Computed values

According to r2SCAN meta-GGA, Fe3Mn3SiAs2 (P-62m) has a heat of formation of -0.29 eV per atom. According to r2SCAN meta-GGA, RuNi3Zn2O8 (R-3m) has a heat of formation of -1.31 eV per atom.